Computed values

rock salt magnesia, Zn_i migration, path: the lowest for long-range travel, charge 0
functional: HSE06
remark: not checked against measurements
ΔP_min, lowest principal value of the transition-state elastic dipole tensor less the orientational average of the ground-state one (P > 0 for expansion): -5.0 eV
intermediate principal value of the saddle-point elastic dipole tensor relative to the orientation-averaged ground state (positive = expansive): 0.3 eV
highest principal value of the activation elastic dipole tensor (saddle point minus orientation-averaged ground state, positive for expansion): 15.5 eV

monoclinic zirconium oxide (P21/c), Co_i migration, path: the lowest for long-range travel within one plane, charge +3
functional: r²SCAN
remark: a change of spin could lower the barrier; a rival form or path lies close; the supercell may bias an open shell's anisotropy; not checked against measurements
ΔP_min, lowest principal value of the transition-state elastic dipole tensor less the orientational average of the ground-state one (P > 0 for expansion): 6.8 eV
intermediate principal value of the saddle-point elastic dipole tensor relative to the orientation-averaged ground state (positive = expansive): 15.7 eV
highest principal value of the activation elastic dipole tensor (saddle point minus orientation-averaged ground state, positive for expansion): 28.8 eV